Calculations on the reaction Se-Se + HF → Se-F + H-Se of one molecule with one Se-Se bond in glassy As₂Se₃ (at one 2.33 Å bond picked as typical, with the attacked Se bonded to 1 Se and 1 As, and the leaving Se to 1 Se and 1 As at an angle of 103° to the bond, with the molecule beside it, before it reacts) with r2SCAN+rVV10 (remark: a learned potential made the glass) yield an atoms-in-molecules (AIM) charge on the Se undergoing attack of -0.18 e, a partial charge (Bader) on the leaving Se of -0.13 e, a Bader charge of the fluorine from the molecule of -0.81 e and a transferred-H Bader charge of 0.70 e.